Computed values

Q: What does r²SCAN+rVV10 give for interstitial H near the interface of amorphous Al2O3 on monolayer MoS2 (0.3 Å into the monolayer MoS2 from interface 2, bonded to 1 O at charge +1, bonded to 1 S at charge -1) (remark: one site in one model; a metastable level in HSE06; the same calculation in HSE06 missed its lab check)?
A: The transition level above valence band of monolayer MoS2 (0/-1) is 1.63 eV.

Task: estimate the r2SCAN meta-GGA result for Au at the Hf position (Au$_\text{Hf}$) in ordered Hf$_{0.5}$Zr$_{0.5}$O$_{2}$ (Pc) (net spin moment: 0 μB for charge -1, 1 μB for charge -2) (remark: the host also self-traps holes; such energies were too low in their lab check).
Answer: vertical emission energy if radiative (hole capture at charge -2) 1.23 eV and vertical photoionization energy (hole release from charge -1) 3.47 eV